First-principles data

With r2SCAN+rVV10, we obtain for the reaction N-H* + N-AlMe2* → (N)2AlMe* + CH4 (later ligand exchange; following N-H* + AlMe3 → N-AlMe2* + CH4; the grafted Al is bonded to one N and one NH2 of the surface) on NH2- and H-covered AlN(10-10), each outermost Al bearing one NH2 and each outermost N one H (in-plane supercell area 0.93 nm²) a H-C distance at the transition state (a bond that the reaction forms) of 1.36 Å, a N-H distance at the transition state (a bond that the reaction breaks) of 1.39 Å, a Al-C distance at the transition state (a bond that the reaction breaks) of 2.24 Å and a lower bound on the transition state's imaginary frequency of 1210 cm-1. Calculations on the reaction Hf-O-H* + GaMe3 → Hf-O-GaMe2* + CH4 (next cycle's ligand exchange; following O-H* + HfCl4 → O-HfCl3* + HCl and then O-HfCl3* + H2O → O-HfCl2(OH)* + HCl and then O-HfCl2(OH)* + H2O → O-HfCl(OH)2* + HCl and then O-HfCl(OH)2* + H2O → O-Hf(OH)3* + HCl; the grafted Hf is bonded to one O and one OH of the surface) on hydroxylated α-cristobalite SiO2(101) with 4.9 single silanols per nm² (in-plane supercell area 1.63 nm²) with r2SCAN+rVV10 yield a H-C distance at the transition state (a bond that the reaction forms) of 1.45 Å, a Ga-O distance at the transition state (a bond that the reaction forms) of 2.08 Å, a O-H distance at the transition state (a bond that the reaction breaks) of 1.20 Å, a Ga-C distance at the transition state (a bond that the reaction breaks) of 2.18 Å and a lower bound on the transition state's imaginary frequency of 1213 cm-1. Calculations on the reaction C6H17N2Si* + H2O → SiMe2(NMe2)2 + OH* at a full inhibitor layer of bis(dimethylamino)dimethylsilane (bound by SiMe2(NMe2)2 → SiC6H17N2* + ½ H2; 0.7 per nm²) on bare Co(0001) slab (in-plane cell area 1.47 nm²) with r2SCAN+rVV10 yield a H-C distance at the transition state (a bond that the reaction forms) of 1.41 Å, a O-H distance at the transition state (a bond that the reaction breaks) of 1.22 Å, a C-Co distance at the transition state (a bond that the reaction breaks) of 2.30 Å, a N-Co distance at the transition state (a bond that the reaction breaks, shorter of two) of 2.18 Å, a N-Co distance at the transition state (a bond that the reaction breaks, longer of two) of 2.18 Å and a lower bound on the transition state's imaginary frequency of 1269 cm-1. With r2SCAN+rVV10, we obtain for the reaction Si-H* + InMe3 → Si-InMe2* + CH4 (ligand exchange on a hydrogen-ended surface) on Si(111), with one H on each top Si atom (1.15 nm² cell) a H-C distance at the transition state (a bond that the reaction forms) of 1.64 Å, a In-Si distance at the transition state (a bond that the reaction forms) of 3.03 Å, a Si-H distance at the transition state (a bond that the reaction breaks) of 1.83 Å, a In-C distance at the transition state (a bond that the reaction breaks) of 2.38 Å and a lower bound on the transition state's imaginary frequency of 1147 cm-1.